RPBE//rev-vdW-DF2 predicts that the reaction 2 Co(iPr-dad)2(g) + SiHCl3(g) → Co2Si(s) + 21/2 C2H4(g) + 8 HCN(g) + 3 CH4(g) + 3 HCl(g) (iPr-dad: 1,4-diisopropyl-1,4-diazabutadiene) (remark: this method missed its lab check, putting depositions too far uphill) has a ΔE_rxn (electronic) of 12.77 eV, a reaction free energy ΔG(T = 200 °C, pi = 1 bar for each gas) of -5.67 eV, a reaction free energy ΔG(T = 300 °C, pi = 1 bar for each gas) of -9.09 eV and a reaction free energy ΔG(T = 400 °C, pi = 1 bar for each gas) of -12.47 eV.
rev-vdW-DF2 gives the reaction Mo(CH2CHCH2)Cp(CO)2(g) + 7 H2(g) → Mo(s) + CH2CCH2(g) + 2 CO(g) + 5 CH4(g) (remark: this method missed its lab check, putting depositions too far uphill) a ΔE_rxn (electronic) of -2.29 eV, a reaction free energy ΔG(T = 200 °C, pi = 1 bar for each gas) of -2.16 eV, a reaction free energy ΔG(T = 300 °C, pi = 1 bar for each gas) of -2.31 eV and a reaction free energy ΔG(T = 400 °C, pi = 1 bar for each gas) of -2.43 eV.
rev-vdW-DF2 predicts that the reaction 1/4 [CuCl]4(g) + SiH(CH3)3(g) → Cu(s) + SiCl(CH3)3(g) + 1/2 H2(g) (remark: this method missed its lab check, putting depositions too far uphill) has a ΔE_rxn (electronic) of -1.16 eV, a reaction free energy ΔG(T = 200 °C, pi = 1 bar for each gas) of -1.20 eV, a reaction free energy ΔG(T = 300 °C, pi = 1 bar for each gas) of -1.21 eV and a reaction free energy ΔG(T = 400 °C, pi = 1 bar for each gas) of -1.21 eV.
RPBE//rev-vdW-DF2 predicts that the reaction TaBr5(g) + H2(g) + NH3(g) → TaN(s) + 5 HBr(g) (remark: this method missed its lab check, putting depositions too far uphill) has a ΔE_rxn (electronic) of 2.55 eV, a reaction free energy ΔG(T = 200 °C, pi = 1 bar for each gas) of 1.00 eV, a reaction free energy ΔG(T = 300 °C, pi = 1 bar for each gas) of 0.75 eV and a reaction free energy ΔG(T = 400 °C, pi = 1 bar for each gas) of 0.51 eV.
rev-vdW-DF2 gives the net reaction WCl₆(gas) + 3 HCOOH(gas) → W(solid) + 3 CO₂(gas) + 6 HCl(gas) (remark: this method missed its lab check, putting depositions too far uphill) a ΔE_rxn (electronic) of 1.32 eV, a reaction free energy ΔG(T = 200 °C, pi = 1 bar for each gas) of -2.40 eV, a reaction free energy ΔG(T = 300 °C, pi = 1 bar for each gas) of -3.05 eV and a reaction free energy ΔG(T = 400 °C, pi = 1 bar for each gas) of -3.71 eV.
rev-vdW-DF2 predicts that the reaction Ru(Me-amd)2(CO)2(g) + 1/2 CH3OH(g) → Ru(s) + 4 HCN(g) + 5/2 CO(g) + 4 CH4(g) (Me-amd: N,N'-dimethylacetamidinate) (remark: this method missed its lab check, putting depositions too far uphill) has a ΔE_rxn (electronic) of 5.99 eV, a reaction free energy ΔG(T = 200 °C, pi = 1 bar for each gas) of -1.07 eV, a reaction free energy ΔG(T = 300 °C, pi = 1 bar for each gas) of -2.36 eV and a reaction free energy ΔG(T = 400 °C, pi = 1 bar for each gas) of -3.65 eV.
RPBE//rev-vdW-DF2 gives the reaction Ir(CH2CHCH2)3(g) + 21/2 chd(g) → Ir(s) + 21/2 C6H6(g) + 9 CH4(g) (chd: 1,3-cyclohexadiene) (remark: this method missed its lab check, putting depositions too far uphill) a ΔE_rxn (electronic) of -14.51 eV, a reaction free energy ΔG(T = 200 °C, pi = 1 bar for each gas) of -19.77 eV, a reaction free energy ΔG(T = 300 °C, pi = 1 bar for each gas) of -20.75 eV and a reaction free energy ΔG(T = 400 °C, pi = 1 bar for each gas) of -21.73 eV.
RPBE//rev-vdW-DF2 gives the reaction Ti(N(CH3)2)2Cl2(g) + 6 SiH3Cl(g) → TiSi2(s) + 4 SiH2Cl2(g) + 2 CH3NCH2(g) + 6 H2(g) (remark: this method missed its lab check, putting depositions too far uphill) a ΔE_rxn (electronic) of 2.43 eV, a reaction free energy ΔG(T = 200 °C, pi = 1 bar for each gas) of -0.75 eV, a reaction free energy ΔG(T = 300 °C, pi = 1 bar for each gas) of -1.31 eV and a reaction free energy ΔG(T = 400 °C, pi = 1 bar for each gas) of -1.88 eV.
RPBE//rev-vdW-DF2 predicts that the reaction MoH2Cp2(g) + 2 SiH3N(CH3)2(g) → MoSi2(s) + 2 CpH(g) + 2 CH3NCH2(g) + 4 H2(g) (remark: this method missed its lab check, putting depositions too far uphill) has a ΔE_rxn (electronic) of 0.86 eV, a reaction free energy ΔG(T = 200 °C, pi = 1 bar for each gas) of -2.62 eV, a reaction free energy ΔG(T = 300 °C, pi = 1 bar for each gas) of -3.27 eV and a reaction free energy ΔG(T = 400 °C, pi = 1 bar for each gas) of -3.91 eV.
rev-vdW-DF2 predicts that the reaction TaH3Cp2(g) + 2 SiH4(g) → TaSi2(s) + 2 CpH(g) + 9/2 H2(g) (remark: this method missed its lab check, putting depositions too far uphill) has a ΔE_rxn (electronic) of -0.67 eV, a reaction free energy ΔG(T = 200 °C, pi = 1 bar for each gas) of -2.81 eV, a reaction free energy ΔG(T = 300 °C, pi = 1 bar for each gas) of -3.24 eV and a reaction free energy ΔG(T = 400 °C, pi = 1 bar for each gas) of -3.67 eV.
r2SCAN+rVV10//rev-vdW-DF2 gives the reaction CoCp(CO)2(g) + 1/2 CH3CH2OH(g) → Co(s) + CpH(g) + 1/2 CH3CHO(g) + 2 CO(g) (remark: this method missed its lab check, putting depositions too far uphill) a ΔE_rxn (electronic) of 2.20 eV, a reaction free energy ΔG(T = 200 °C, pi = 1 bar for each gas) of 0.59 eV, a reaction free energy ΔG(T = 300 °C, pi = 1 bar for each gas) of 0.29 eV and a reaction free energy ΔG(T = 400 °C, pi = 1 bar for each gas) of 0.00 eV.
optB88-vdW//rev-vdW-DF2 gives the reaction 1/2 Ni(s) + CH3CH2I(g) → 1/2 NiI2(s) + 3/4 C(s) + 5/4 CH4(g) (remark: not checked against measurements) a ΔE_rxn (electronic) of -1.18 eV, a reaction free energy ΔG(T = 200 °C, pi = 1 bar for each gas) of -1.21 eV, a reaction free energy ΔG(T = 300 °C, pi = 1 bar for each gas) of -1.21 eV and a reaction free energy ΔG(T = 400 °C, pi = 1 bar for each gas) of -1.20 eV.
r2SCAN+rVV10//rev-vdW-DF2 predicts that the reaction Ti(CH3)2Cp2(g) + 10 SiH2Cl2(g) → TiSi(s) + CpH(g) + 2 SiHCl3(g) + 7 SiCl2(g) + 7 CH4(g) (remark: this method missed its lab check, putting depositions too far uphill) has a ΔE_rxn (electronic) of 4.36 eV, a reaction free energy ΔG(T = 200 °C, pi = 1 bar for each gas) of 0.75 eV, a reaction free energy ΔG(T = 300 °C, pi = 1 bar for each gas) of -0.12 eV and a reaction free energy ΔG(T = 400 °C, pi = 1 bar for each gas) of -0.98 eV.
optB88-vdW//rev-vdW-DF2 gives the reaction Pt(CH3)2(CO)2(g) + 2 N2O(g) → Pt(s) + 4 CO(g) + 3 H2(g) + 2 N2(g) (remark: this method missed its lab check, putting depositions too far uphill) a ΔE_rxn (electronic) of -1.04 eV, a reaction free energy ΔG(T = 200 °C, pi = 1 bar for each gas) of -5.62 eV, a reaction free energy ΔG(T = 300 °C, pi = 1 bar for each gas) of -6.40 eV and a reaction free energy ΔG(T = 400 °C, pi = 1 bar for each gas) of -7.19 eV.
r2SCAN+rVV10//rev-vdW-DF2 gives the reaction Co(iPr-amd)2(g) + 2 SiCl4(g) + H2(g) → CoSi2(s) + 6 C2H4(g) + 4 HCN(g) + 8 HCl(g) (iPr-amd: N,N'-diisopropylacetamidinate) (remark: this method missed its lab check, putting depositions too far uphill) a ΔE_rxn (electronic) of 18.49 eV, a reaction free energy ΔG(T = 200 °C, pi = 1 bar for each gas) of 6.53 eV, a reaction free energy ΔG(T = 300 °C, pi = 1 bar for each gas) of 4.35 eV and a reaction free energy ΔG(T = 400 °C, pi = 1 bar for each gas) of 2.18 eV.
r2SCAN+rVV10//rev-vdW-DF2 predicts that the reaction 2 Ni(PF3)4(g) + 3 Al(C2H5)3(g) → Ni2Al3(s) + 8 PF3(g) + 9 C2H4(g) + 9/2 H2(g) (remark: this method missed its lab check, putting depositions too far uphill) has a ΔE_rxn (electronic) of 11.05 eV, a reaction free energy ΔG(T = 200 °C, pi = 1 bar for each gas) of -1.62 eV, a reaction free energy ΔG(T = 300 °C, pi = 1 bar for each gas) of -3.89 eV and a reaction free energy ΔG(T = 400 °C, pi = 1 bar for each gas) of -6.13 eV.
r2SCAN+rVV10//rev-vdW-DF2 gives the reaction Ni(tmeda)Cl2(g) + chd(g) → Ni(s) + tmeda(g) + C6H6(g) + 2 HCl(g) (chd: 1,3-cyclohexadiene, tmeda: tetramethylethylenediamine) (remark: this method missed its lab check, putting depositions too far uphill) a ΔE_rxn (electronic) of 1.28 eV, a reaction free energy ΔG(T = 200 °C, pi = 1 bar for each gas) of -0.45 eV, a reaction free energy ΔG(T = 300 °C, pi = 1 bar for each gas) of -0.74 eV and a reaction free energy ΔG(T = 400 °C, pi = 1 bar for each gas) of -1.04 eV.
r2SCAN+rVV10//rev-vdW-DF2 predicts that the reaction 5 TiCpCl3(g) + 7 SiH3CH3(g) → Ti5Si3(s) + 5 CpH(g) + 7/2 C2H4(g) + 4 SiH3Cl(g) + 11 HCl(g) (remark: this method missed its lab check, putting depositions too far uphill) has a ΔE_rxn (electronic) of 22.96 eV, a reaction free energy ΔG(T = 200 °C, pi = 1 bar for each gas) of 15.09 eV, a reaction free energy ΔG(T = 300 °C, pi = 1 bar for each gas) of 13.61 eV and a reaction free energy ΔG(T = 400 °C, pi = 1 bar for each gas) of 12.13 eV.
r2SCAN+rVV10//rev-vdW-DF2 predicts that the reaction Co(acac)3(g) + 1/3 Si3H8(g) → CoSi(s) + 9/2 C2H4(g) + 6 CO(g) + 17/6 H2(g) (acac: acetylacetonate) (remark: this method missed its lab check, putting depositions too far uphill) has a ΔE_rxn (electronic) of 11.25 eV, a reaction free energy ΔG(T = 200 °C, pi = 1 bar for each gas) of 1.38 eV, a reaction free energy ΔG(T = 300 °C, pi = 1 bar for each gas) of -0.42 eV and a reaction free energy ΔG(T = 400 °C, pi = 1 bar for each gas) of -2.22 eV.
optB88-vdW//rev-vdW-DF2 gives the reaction 1/14 Mo5Si3(s) + SiH2Cl2(g) → 5/14 MoSi2(s) + 1/2 SiCl4(g) + H2(g) (remark: not checked against measurements) a ΔE_rxn (electronic) of -0.26 eV, a reaction free energy ΔG(T = 200 °C, pi = 1 bar for each gas) of -0.43 eV, a reaction free energy ΔG(T = 300 °C, pi = 1 bar for each gas) of -0.46 eV and a reaction free energy ΔG(T = 400 °C, pi = 1 bar for each gas) of -0.49 eV.
optB88-vdW//rev-vdW-DF2 gives the reaction RuCl2(CO)3(g) + 5/2 AlH(CH3)2(g) → RuAl(s) + 5/4 Al(CH3)2Cl(g) + 1/4 AlCl3(g) + 3 CO(g) + 5/2 CH4(g) (remark: this method missed its lab check, putting depositions too far uphill) a ΔE_rxn (electronic) of -3.95 eV, a reaction free energy ΔG(T = 200 °C, pi = 1 bar for each gas) of -5.64 eV, a reaction free energy ΔG(T = 300 °C, pi = 1 bar for each gas) of -6.01 eV and a reaction free energy ΔG(T = 400 °C, pi = 1 bar for each gas) of -6.37 eV.
r2SCAN+rVV10//rev-vdW-DF2 gives the reaction Rh(acac)(CO)2(g) + 9/2 chd(g) → Rh(s) + 9/2 C6H6(g) + 4 CO(g) + 2 H2(g) + 3 CH4(g) (acac: acetylacetonate, chd: 1,3-cyclohexadiene) (remark: this method missed its lab check, putting depositions too far uphill) a ΔE_rxn (electronic) of 0.73 eV, a reaction free energy ΔG(T = 200 °C, pi = 1 bar for each gas) of -5.20 eV, a reaction free energy ΔG(T = 300 °C, pi = 1 bar for each gas) of -6.25 eV and a reaction free energy ΔG(T = 400 °C, pi = 1 bar for each gas) of -7.30 eV.
RPBE//rev-vdW-DF2 gives the reaction 5 MoO2Br2(g) + 8 SiHCl3(g) + 18 H2(g) → Mo5Si3(s) + 5 SiBr2(g) + 24 HCl(g) + 10 H2O(g) (remark: this method missed its lab check, putting depositions too far uphill) a ΔE_rxn (electronic) of 17.76 eV, a reaction free energy ΔG(T = 200 °C, pi = 1 bar for each gas) of 12.74 eV, a reaction free energy ΔG(T = 300 °C, pi = 1 bar for each gas) of 11.38 eV and a reaction free energy ΔG(T = 400 °C, pi = 1 bar for each gas) of 10.06 eV.
optB88-vdW//rev-vdW-DF2 predicts that the reaction of one Ni(CH₂CHCH₂)₂, one AlI₃ and 5/2 H₂, all in the gas phase, to give one solid NiAl plus 2 gaseous CH₃CHCH₂ and 3 gaseous HI (remark: this method missed its lab check, putting depositions too far uphill) has a ΔE_rxn (electronic) of -0.02 eV, a reaction free energy ΔG(T = 200 °C, pi = 1 bar for each gas) of -0.49 eV, a reaction free energy ΔG(T = 300 °C, pi = 1 bar for each gas) of -0.61 eV and a reaction free energy ΔG(T = 400 °C, pi = 1 bar for each gas) of -0.73 eV.
RPBE//rev-vdW-DF2 gives the reaction 12 HfCpCl3(g) + SiCl4(g) → Hf2Si(s) + 10 HfCl4(g) + 30 C2H2(g) (remark: this method missed its lab check, putting depositions too far uphill) a ΔE_rxn (electronic) of 66.11 eV, a reaction free energy ΔG(T = 200 °C, pi = 1 bar for each gas) of 41.61 eV, a reaction free energy ΔG(T = 300 °C, pi = 1 bar for each gas) of 37.12 eV and a reaction free energy ΔG(T = 400 °C, pi = 1 bar for each gas) of 32.62 eV.
RPBE//rev-vdW-DF2 predicts that the reaction Ni2Al3(s) + Ni(CH2CHCH2)2(g) → 3 NiAl(s) + 7/2 C(s) + 5/2 CH4(g) (remark: this method missed its lab check, putting depositions too far uphill) has a ΔE_rxn (electronic) of -4.11 eV, a reaction free energy ΔG(T = 200 °C, pi = 1 bar for each gas) of -4.94 eV, a reaction free energy ΔG(T = 300 °C, pi = 1 bar for each gas) of -5.10 eV and a reaction free energy ΔG(T = 400 °C, pi = 1 bar for each gas) of -5.25 eV.
optB88-vdW//rev-vdW-DF2 gives the reaction Cu(hfac)(vtms)(g) + [AlCl3]2(g) + 2 H2(g) → CuAl(s) + Al(hfac)Cl2(g) + vtms(g) + 4 HCl(g) (hfac: hexafluoroacetylacetonate, vtms: vinyltrimethylsilane, SiC5H12) (remark: this method missed its lab check, putting depositions too far uphill) a ΔE_rxn (electronic) of 3.18 eV, a reaction free energy ΔG(T = 200 °C, pi = 1 bar for each gas) of 1.64 eV, a reaction free energy ΔG(T = 300 °C, pi = 1 bar for each gas) of 1.32 eV and a reaction free energy ΔG(T = 400 °C, pi = 1 bar for each gas) of 1.02 eV.
r2SCAN+rVV10//rev-vdW-DF2 gives the reaction TiF4(g) + 1/2 H2(g) + NH3(g) → TiN(s) + 4 HF(g) (remark: this method missed its lab check, putting depositions too far uphill) a ΔE_rxn (electronic) of 2.87 eV, a reaction free energy ΔG(T = 200 °C, pi = 1 bar for each gas) of 2.00 eV, a reaction free energy ΔG(T = 300 °C, pi = 1 bar for each gas) of 1.83 eV and a reaction free energy ΔG(T = 400 °C, pi = 1 bar for each gas) of 1.65 eV.